DFT results

Compound, Space group, Method, Result
monoclinic Mg5MnO6, "C2/m, #12", r2SCAN+U, average net Bader charge per Mg atom 1.75 e; average net Bader charge per Mn atom 1.46 e; average net Bader charge per O atom -1.70 e
rhombohedral Tl3Sc3ZrTe8, "R-3m, #166", r2SCAN+rVV10, average net Bader charge per Tl atom 0.51 e; average net Bader charge per Sc atom 1.68 e; average net Bader charge per Zr atom 1.84 e; average net Bader charge per Te atom -1.05 e